DFT-HSE06 predicts that a neutral Au vacancy (next to 3 Au, 3 Ga, 3 In and 1 Sn) in Au3InGaSn in P21/m (24-atom cell, from the pure elements) (remark: doubtful: it includes the strain energy of another functional's geometry) has an E$_f$ of 0.9 eV.
PET-OMat-S (machine-learned potential) predicts that the point defect V$_{Pt}^{×}$ (next to 2 Fe, 6 Ni and 4 Pt) in Fe-Pt-Ni compound FePt$_6$Ni$_5$ in No. 65 (36-site supercell, all Δμ = 0 relative to the elemental phases) has an E$_f$ of 1.6 eV.
r2SCAN+D4 gives a neutral Zn vacancy (site 1 of 2) in Cs2Zn3S4 in Ibam (36-atom cell, from the pure elements) (remark: doubtful: it includes the strain energy of another functional's geometry) an E$_f$ of 4.4 eV.
DFT-PBEsol gives the point defect H$_{i}^{×}$ in Ti$_3$NTe in No. 63 (30-site supercell, all Δμ = 0 relative to the elemental phases) an E$_f$ of -0.4 eV.
DFT (LDA) gives the point defect Zn$_{i}^{×}$ in Zn$_3$Al$_2$Zr$_3$N$_8$ (zinc aluminum zirconium nitride) in No. 8 (32-site supercell, all Δμ = 0 relative to the elemental phases) (remark: doubtful: it includes the strain energy of another functional's geometry) an E$_f$ of 2.3 eV.
DFT-r2SCAN predicts that the point defect Cr$_{Mo}^{×}$ (site 2 of 2) in Mo$_2$CrRuN$_4$ (molybdenum chromium ruthenium nitride) in No. 156 (32-site supercell, all Δμ = 0 relative to the elemental phases) has an E$_f$ of 0.2 eV.
DFT-r2SCAN predicts that the point defect V$_{C}^{×}$ (next to 4 Nb and 2 Ti) in TaNb$_4$TiC$_3$ (tantalum niobium titanium carbide) in No. 8 (36-site supercell, all Δμ = 0 relative to the elemental phases) has an E$_f$ of 3.0 eV.
DFT-PBEsol gives the point defect Ga$_{i}^{×}$ in GaAl$_2$P$_2$Sb in No. 8 (54-site supercell, all Δμ = 0 relative to the elemental phases) (remark: doubtful) an E$_f$ of 2.3 eV.
PBEsol+D3(BJ) gives a neutral Te vacancy (site 4 of 4) in CdZn6Se3Te4 in R3m (42-atom cell, from the pure elements) (remark: doubtful: it includes the strain energy of another functional's geometry) an E$_f$ of 3.6 eV.
DFT-PBEsol predicts that the point defect Si$_{Ge}^{×}$ (next to 3 Ge and 1 Si) in SiGe in No. 44 (Si-rich limit, 32-atom supercell) has an E$_f$ of 0.1 eV.
DFT-PBEsol gives the point defect V$_{Ca}^{×}$ in CaAuAs (calcium gold arsenide) in No. 186 (24-site supercell, all Δμ = 0 relative to the elemental phases) an E$_f$ of 3.5 eV.
DFT-HSE06 gives the point defect Ga$_{P}^{×}$ (next to 4 Ga) in InGa$_4$P$_4$Sb in No. 44 (30-site supercell, all Δμ = 0 relative to the elemental phases) (remark: doubtful: it includes the strain energy of another functional's geometry) an E$_f$ of 2.6 eV.
DFT-HSE06 gives a neutral Nb vacancy (next to 6 N) in Ta2Nb4CN5 in C2/m (36-atom cell, from the pure elements) (remark: doubtful: it includes the strain energy of another functional's geometry) an E$_f$ of 2.6 eV.
PET-OMat-S (machine-learned potential) gives the point defect V$_{N}^{×}$ in Ta$_5$NbN$_3$ (tantalum niobium nitride) in No. 146 (36-site supercell, all Δμ = 0 relative to the elemental phases) an E$_f$ of 2.3 eV.
DFT-PBEsol predicts that the point defect V$_{P}^{×}$ (site 2 of 2) in Al$_5$P$_3$As$_2$ in No. 5 (30-site supercell, all Δμ = 0 relative to the elemental phases) has an E$_f$ of 4.0 eV.
DFT-HSE06 gives the point defect V$_{Ti}^{×}$ (next to 10 Al and 2 Ti) in Ti-Ni-Al compound Ti$_4$NiAl$_7$ in No. 71 (36-site supercell, all Δμ = 0 relative to the elemental phases) (remark: doubtful: it includes the strain energy of another functional's geometry) an E$_f$ of 2.7 eV.